TiZrPbSrO6 (space group P4mm), [001] axis strained uniaxially by -3% by HSE06 → computed E_gap 3.35 eV
AgYTe2 (space group P-421m), +2% strain along the [110] axis, no transverse cell relaxation by MACE-MPA-0 (machine-learned potential) → E(ε) − E(0) 2.701 meV atom⁻¹, σ (uniaxial, tension positive) 1.398 GPa
ZrAl (space group P4/mmm), +1.6% uniaxial strain along [001], other dimensions held by revTPSS → density of states N(E) averaged over approximately EF ± 0.2 eV 0.747 states/eV per atom, mean carrier speed at the Fermi energy 4.887 10⁵ m/s, E(ε) − E(0) 2.426 meV atom⁻¹, σ (uniaxial, tension positive) 2.415 GPa
PbSnSr2O6 (space group P4/mmm) by SevenNet-l3i5 (machine-learned potential) → mean atomic volume 14.9 Å³/atom
InCu2AlO4 (space group P2/m) by LAK → effective mass of electrons 0.56 m_e
Li2ClI (space group R-3m) by PBEsol → E_f -1.60 eV atom⁻¹
AlB3N4 (space group Imm2), at 2 GPa by PBE+D4 → effective mass of electrons 0.55 m_e
Zn2CdTe3 (space group P3m1) by LDA → bulk modulus B 51 GPa
Mn8Rb3O17 (space group Cm) by PBE+U → a 15.76 Å, b 3.968 Å, c-axis lattice parameter 11.72 Å, β (conventional cell) 96.50 deg
Sn3C2Ge (space group I-4m2), [110] axis strained uniaxially by -2% by PBE → density of states N(E) averaged over approximately EF ± 0.2 eV 0.133 states/eV per atom, E(ε) − E(0) 2.448 meV atom⁻¹, σ (uniaxial, tension positive) -1.739 GPa
NbMoRhCo (space group Pmmm), at 7.5 GPa by PET-OMat-S (machine-learned potential) → mean atomic volume 14.0 Å³/atom
Ga3BAs3Sb (space group Cm) by PBE+D3(BJ) → mean atomic volume 21.9 Å³/atom
lutetium orthoaluminate (LuAlO3) (space group Imma), shear strain of +3% between the [100] and [010] directions by PBEsol → effective mass of electrons 0.61 m_e
ScNbH2 (space group Pmmm), +1.6% uniaxial strain along [100] by PBE (remark: without LO-TO splitting) → top zone-centre optical mode 1389 cm-1
Pb8SnSiGe2 (space group I4/mmm) by PBEsol → density of states N(E) averaged over approximately EF ± 0.4 eV 0.408 states/eV per atom
NbTaY2O8 (space group P2), [010] axis strained uniaxially by -1.5% by PBE → a 5.159 Å, b 5.426 Å, c-axis lattice parameter 5.358 Å, crystal density 6.459 g/cm^3, average nearest-neighbor distance 1.986 Å, shortest bond length from Nb to its first coordination sphere 1.861 Å
AlSb (space group F-43m), +4.5% biaxial strain in the (111) plane by RPBE → computed E_gap 0.44 eV [observed: unstrained AlSb (sphalerite, F-43m): band gap = 1.6 eV (298 K)]
VTaS5 (space group I4mm), at 1 gigapascals by PBEsol → a 6.241 Å, c-axis lattice parameter 10.91 Å, crystal density 3.064 g/cm^3, average nearest-neighbor distance 2.198 Å, shortest bond length from V to its first coordination sphere 2.144 Å, largest V–ligand distance in the first coordination shell 2.215 Å
NbLiKCl6 (space group F-43m) by PBEsol → density of states N(E) averaged over approximately EF ± 0.2 eV 0.776 states/eV per atom
BiLiS2 (space group P4/mmm) by CHGNet 0.3.0 (machine-learned potential) → mean atomic volume 22.1 Å³/atom
BiSH (space group P4/nmm) by SevenNet-0 (machine-learned potential) (remark: doubtful: it relaxed to a cell whose proportions differ from the given one's by over 8%) → mean atomic volume 16.7 Å³/atom
Ca4KAsO3 (space group P-6m2) by MACE-MPA-0 (machine-learned potential) → shear modulus (VRH average) 15.92 GPa, VRH-averaged elastic modulus E 42.06 GPa, elastic stiffness constant C11 88.87 GPa, elastic stiffness constant C12 58.67 GPa, elastic stiffness constant C13 15.27 GPa, elastic stiffness constant C33 42.86 GPa
TaWS2Te2 (space group Pm) by LDA (remark: doubtful: it includes the strain energy of another functional's geometry) → E_f -0.62 eV atom⁻¹
Nb2VN3 (space group P-3m1) by PBE → crystal density 7.617 g/cm^3, average nearest-neighbor distance 2.148 Å, a 3.059 Å, c-axis lattice parameter 15.00 Å, average of the 6 shortest interatomic distances from the V site 2.102 Å
GeSc2SeTe3 (space group Imm2), -2.4% biaxial strain in the (001) plane by PBE → largest Se–ligand distance in the first coordination shell 2.840 Å, relative change in the (001) interplanar spacing 1.613 %
AuPd7Gd6 (space group R-3) by PBE+U → mean atomic volume 21.9 Å³/atom
NbGaC2 (space group P63mc) by PET-OMat-S (machine-learned potential) → lowest zone-center optical phonon frequency (negative if imaginary) 68.68 cm-1
Cu3Co2 (space group R-3m), under biaxial strain of +1.5% in the (0001) plane by MACE-MPA-0 (machine-learned potential) → E(ε) − E(0) 5.665 meV atom⁻¹, mean in-plane stress (negative in compression) 5.065 GPa
MgZnSi2N4 (space group P21) by PBEsol+D3 → computed lowest direct bandgap 4.133 eV
manganese(II) selenide (MnSe) (space group Pmc21), [100] axis strained uniaxially by -3% by LDA → net magnetization 0.00 μB per atom
MgF2 (space group Pa-3), at 20 GPa by PBEsol → a 4.725 Å, crystal density 3.923 g/cm^3, average nearest-neighbor distance 1.931 Å, shortest bond length from Mg to its first coordination sphere 1.931 Å, largest Mg–ligand distance in the first coordination shell 1.931 Å, ΔV/V0 -12.51 % [observed: MgF2 (P42/mnm) at ambient pressure: density = 3.127 g/cm³ (298 K)]
AlCu (space group P-6m2) by PET-OMat-S (machine-learned potential) → lowest zone-center optical phonon frequency (negative if imaginary) 164.7 cm-1